First-principles data

amorphous HfO2 surface with an OH density of 6.7 nm⁻², reaction O-[C3H9Si]* + Hf(OiPr)4 → O-Hf(OiPr)3* + [C3H9Si]OiPr (Hf(OiPr)4 = tetraisopropoxohafnium) at a full inhibitor layer of (dimethylamino)trimethylsilane (bound by SiMe3(NMe2) + H* → SiC3H9* + C2H7N; 2.5 per nm²), 1.19 nm² supercell, gas pressure 10 Pa / transition-state theory on optB88-vdW//r2SCAN+rVV10 (remark: not checked against measurements; crowded by its periodic images; one patch of a glass that a learned potential made; with estimated vibrations) / log10 of the net rate per site in s⁻¹, ignoring competing reactions (150 °C): -6.8 / log10 of the net rate per site in s⁻¹, ignoring competing reactions (250 °C): -6.7 / log10 of the net rate per site in s⁻¹, ignoring competing reactions (350 °C): -6.9
clean W(110) surface, reaction Hf(NEtMe)4 → Hf(NEtMe)3* + NEtMe* (Hf(NEtMe)4 = tetrakis(ethylmethylamido)hafnium) at a full inhibitor layer of butanethiol (bound by BuSH → C4H9S* + ½ H2; 6.1 per nm²), 1.48 nm² supercell, gas pressure 10 Pa / transition-state theory on optB88-vdW//r2SCAN+rVV10 (remark: not checked against measurements; a surface atom is drawn up, over an unknown barrier; from a constrained structure, not a true saddle; the final products' energy is unknown; with estimated vibrations) / log10 of the net rate per site in s⁻¹, ignoring competing reactions (150 °C): -122.5 / log10 of the net rate per site in s⁻¹, ignoring competing reactions (250 °C): -100.5 / log10 of the net rate per site in s⁻¹, ignoring competing reactions (350 °C): -85.5
bare TiN(100), reaction [C4H3S]* + Mo(CO)6 → [C4H3S]Mo(CO)5* + CO at a full inhibitor layer of thiophene (bound by thiophene → C4H3S* + ½ H2; 3.9 per nm²), less one molecule per cell,, 1.78 nm² cell, gas at 10 Pa / transition-state theory on r2SCAN+rVV10 (remark: not checked against measurements; from a constrained structure, not a true saddle; with estimated vibrations) / log10 of the net rate per site in s⁻¹, ignoring competing reactions (150 °C): -10.7 / log10 of the net rate per site in s⁻¹, ignoring competing reactions (250 °C): -9.1 / log10 of the net rate per site in s⁻¹, ignoring competing reactions (350 °C): -7.9
methylated a-SiO2 (SiOCH model) with 2.8 Si-CH3 and 1.4 OH per nm², reaction O-H* + Ru(EtCp)(dmpd) → O-Ru(EtCp)* + Hdmpd (Ru(EtCp)(dmpd) = (2,4-dimethylpentadienyl)(ethylcyclopentadienyl)ruthenium) at a full inhibitor layer of butylphosphonic acid (bound by BuPO3H2 + OH* → PC4H10O3* + H2O; 0.7 per nm²), 1.45 nm² supercell, gas pressure 10 Pa / transition-state theory on HSE06-D3(BJ)//r2SCAN+rVV10 (remark: not checked against measurements; from a constrained structure, not a true saddle; one patch of a glass that a learned potential made; the slab may have a lower form; the top may be a constrained point on the way into the layer; with estimated vibrations) / log10 of the net rate per site in s⁻¹, ignoring competing reactions (150 °C): -17.1 / log10 of the net rate per site in s⁻¹, ignoring competing reactions (250 °C): -14.0 / log10 of the net rate per site in s⁻¹, ignoring competing reactions (350 °C): -12.0
clean Ru(0001) surface, reaction [C8H17S]* + HfCp(NMe2)3 → NMe2* + [C8H17S]Hf(C5H5)(NMe2)2 (HfCp(NMe2)3 = (cyclopentadienyl)tris(dimethylamido)hafnium) at a full inhibitor layer of 1-octanethiol (bound by OctSH → C8H17S* + ½ H2; 5.7 per nm²), 1.57 nm² supercell, gas pressure 10 Pa / transition-state theory on r2SCAN+rVV10 (remark: not checked against measurements; from a constrained structure, not a true saddle; the final products' energy is unknown; with estimated vibrations) / log10 of the net rate per site in s⁻¹, ignoring competing reactions (150 °C): -113.8 / log10 of the net rate per site in s⁻¹, ignoring competing reactions (250 °C): -93.4 / log10 of the net rate per site in s⁻¹, ignoring competing reactions (350 °C): -79.5
bare Cu(111), reaction Si(NCO)4 → Si(NCO)3* + NCO* at a full inhibitor layer of butanethiol (bound by BuSH → C4H9S* + ½ H2; 6.1 per nm²), 1.48 nm² cell, gas at 10 Pa / transition-state theory on optB88-vdW//r2SCAN+rVV10 (remark: not checked against measurements; from a constrained structure, not a true saddle; includes a rearrangement of the surface; the final products' energy is unknown; the inhibitors move aside, over an unknown barrier; with estimated vibrations) / log10 of the net rate per site in s⁻¹, ignoring competing reactions (150 °C): -64.8 / log10 of the net rate per site in s⁻¹, ignoring competing reactions (250 °C): -52.8 / log10 of the net rate per site in s⁻¹, ignoring competing reactions (350 °C): -44.7